At the rVV10 level, a sheet of CuRuBr6 [C2/m] (2 layers) shows a vacuum work function of 6.25 eV.